{"compound": "Sc₄PtPd₂Zn", "space_group": "R-3m", "system": "substitutional Ta impurity at the Sc site (14-fold site), 1-in-16 replacement", "method": "HSE", "DOS within ~0.4 eV of EF [states/eV per atom]": 0.531}
{"compound": "BaRhCuSn2", "space_group": "F222", "method": "r²SCAN", "DOS within ~0.4 eV of EF [states/eV per atom]": 0.645}